Computed values

| formula | case | functional | E<sub>vac</sub> − E<sub>CBM</sub> [eV] |
|---|---|---|---|
| 6-MnP<sub>4</sub>(010) | terminated by MnP<sub>4</sub> over MnP<sub>2</sub>, from the bulk band edges | r2SCAN | 4.30 |